{"formula": "CuAu-ordered GaAlAs2", "sg": "P-4m2", "case": "Cu on Ga's site, an ordered alloy", "xc": "r2SCAN with HSE06 band edges", "remark": "this method missed its lab check on levels", "zero phonon line (electron capture at charge -1) [eV]": 0.96, "relaxation energy (electron capture at charge -1) [eV]": 0.12, "emission width at 300 K (electron capture at charge -1) [eV]": 0.19}
{"formula": "rutile TiO2", "sg": "P42/mnm", "case": "interstitial Si", "xc": "DD-RSH-CAM", "remark": "a lower state may be missing; this method missed its lab check on levels", "zero phonon line (hole capture at charge +3) [eV]": 3.83, "relaxation energy (hole capture at charge +3) [eV]": 1.30, "mean phonon energy (hole capture at charge +3) [meV]": 82, "lower bound on the Huang Rhys factor (hole capture at charge +3)": 15.9, "classical barrier to nonradiative capture (hole capture at charge +3) [eV]": 1.23, "emission peak if radiative (hole capture at charge +3) [eV]": 2.53}
{"formula": "ordered In0.75Al0.25As", "sg": "P-43m", "case": "B incorporated on the As sublattice (BAs), alloy with an ordered atomic arrangement", "xc": "HSE06 hybrid DFT", "zero phonon line (electron capture at charge -1) [eV]": 0.60, "relaxation energy (electron capture at charge -1) [eV]": 0.23, "mean phonon energy (electron capture at charge -1) [meV]": 31, "lower bound on the Huang Rhys factor (electron capture at charge -1)": 7.5, "classical barrier to nonradiative capture (electron capture at charge -1) [eV]": 0.15, "emission peak if radiative (electron capture at charge -1) [eV]": 0.38}
{"formula": "ordered PbZr0.5Ti0.5O3", "sg": "R3m", "case": "Cu incorporated on the Pb sublattice (CuPb), lattice site of multiplicity 3 and Wyckoff letter a, bonded to 9 O, bond lengths averaging 2.77 Å", "xc": "r2SCAN with HSE06 band edges", "remark": "a charge may not be stable; this method missed its lab check on levels", "zero phonon line (hole capture at charge -1) [eV]": 2.16, "relaxation energy (hole capture at charge -1) [eV]": 1.32, "mean phonon energy (hole capture at charge -1) [meV]": 39, "lower bound on the Huang Rhys factor (hole capture at charge -1)": 34.1, "classical barrier to nonradiative capture (hole capture at charge -1) [eV]": 0.13, "emission width at 300 K (hole capture at charge -1) [eV]": 0.67}
{"formula": "h-BN", "sg": "P63/mmc", "case": "Ta incorporated on the B sublattice (TaB)", "xc": "HSE06 hybrid DFT", "zero phonon line (hole capture at charge 0) [eV]": 3.11, "relaxation energy (hole capture at charge 0) [eV]": 0.52, "mean phonon energy (hole capture at charge 0) [meV]": 112, "lower bound on the Huang Rhys factor (hole capture at charge 0)": 4.6, "classical barrier to nonradiative capture (hole capture at charge 0) [eV]": 3.19, "emission peak if radiative (hole capture at charge 0) [eV]": 2.58}
{"formula": "zinc-blende BP", "sg": "F-43m", "case": "interstitial Ti (Ti_i)", "xc": "HSE06 hybrid DFT", "remark": "a lower state may be missing; this method missed its lab check on levels", "zero phonon line (electron capture at charge +2) [eV]": 1.60, "relaxation energy (electron capture at charge +2) [eV]": 0.09, "mean phonon energy (electron capture at charge +2) [meV]": 64, "lower bound on the Huang Rhys factor (electron capture at charge +2)": 1.3, "classical barrier to nonradiative capture (electron capture at charge +2) [eV]": 6.63, "emission peak if radiative (electron capture at charge +2) [eV]": 1.51}
{"formula": "ordered Hf0.5Zr0.5O2", "sg": "P-1", "case": "Pb incorporated on the Hf sublattice (PbHf), alloy with an ordered atomic arrangement", "xc": "r2SCAN with HSE06 band edges", "zero phonon line (hole capture at charge -2) [eV]": 2.93, "relaxation energy (hole capture at charge -2) [eV]": 0.84, "mean phonon energy (hole capture at charge -2) [meV]": 65, "lower bound on the Huang Rhys factor (hole capture at charge -2)": 12.8, "classical barrier to nonradiative capture (hole capture at charge -2) [eV]": 1.30, "emission width at 300 K (hole capture at charge -2) [eV]": 0.60}
{"formula": "beta-Si3N4", "sg": "P63/m", "case": "Y incorporated on the Si sublattice (YSi)", "xc": "HSE06 hybrid DFT", "remark": "not checked against measurements", "zero phonon line (electron capture at charge 0) [eV]": 5.01, "relaxation energy (electron capture at charge 0) [eV]": 2.03, "emission peak if radiative (electron capture at charge 0) [eV]": 2.98, "emission width at 300 K (electron capture at charge 0) [eV]": 0.92}